Computed values

CdZn2Te3 (C2221)
functional: Stillinger-Weber (force field)
remark: without LO-TO splitting
top optical phonon: 270 cm⁻¹